Computed values

crystal & symmetry & theory & result \\
\hline
ordered Ge0.75Si0.25 & P-4m2 & r²SCANh & mean atomic volume 21.9 Å3/atom \\
SiS2F12 & Pnnm & r²SCAN+rVV10 & mass density 2.71 g/cm3; energy relative to competing phases 2 meV/atom; E_coh 3.75 eV/atom \\